Computed values

When Re$_2$AuAgO$_8$ (space group I$\bar{4}$) is calculated with LAK (remark: doubtful: it includes the strain energy of another functional's geometry), the energy of mixing from AgReO4 and AuReO4 in the I41/a structure is 0.099 meV/atom.